Computed values

When the band of the rock of CH3 bonded to O (4 modes per cell) at the reacting site after the step O-Hf(OMe)3* + H2O → O-Hf(OH)(OMe)2* + MeOH (earlier: Hf(OMe)4 monomer binds at O-H and loses OMe as MeOH) on (101)-oriented alpha-cristobalite SiO2 with 4.9 Q3 Si-OH surface sites per nm² (cell covering 1.6 square nanometres) is calculated with rev-vdW-DF2 (remark: such values missed their lab check in r2SCAN+rVV10; the product may have lower forms), the intensity-weighted average harmonic wavenumber is 1143 cm^-1.
We ran GGA-PBEsol on the band of the bend of NH bonded to two Mo and N (the higher in wavenumber of 2 such; one mode per cell) at the reacting site after the step N2H4 → NHNH2* + H* (N2H4 dissociates at a bond to H) on Mo(110) with O occupying threefold hollows at half-monolayer coverage, (2×1) (cell covering 1.1 square nanometres) (remark: such values missed their lab check in r2SCAN+rVV10; the product may have lower forms) and found that its ω_harm is 1308 cm^-1.
When the band of the Si-H stretch of SiH3 bonded to Si (the higher in wavenumber of 2 such; one mode per cell) at the reacting site after the step SiH3CH3(g) → SiH3* + CH3* (at two bonded surface atoms (bare Si and bare Si)) on otherwise H-saturated Si(110) surface (cell covering 1.3 square nanometres) is calculated with GGA-PBEsol (remark: the product may have lower forms), the ω_harm is 2161 cm^-1.
When the band of the symmetric C-H stretch of CH3 bonded to Sn (2 modes per cell) at the reacting site after the step O-SnMe3* + H2O → O-SnMe2(OH)* + CH4 (earlier: SnMe4 binds at O-H and loses Me as CH4) on amorphous InGaZnO4 with 6.9 OH/nm² (cell covering 1.2 square nanometres) is calculated with r2SCAN+rVV10 (remark: such values missed their lab check in r2SCAN+rVV10; one small patch, and a learned potential made the glass; the product may have lower forms), the intensity-weighted average harmonic wavenumber is 3023 cm^-1, the ν_anh (Morse estimate) is 2895 cm^-1 and the ν̃_harm with H replaced by ²H is 2163 cm^-1.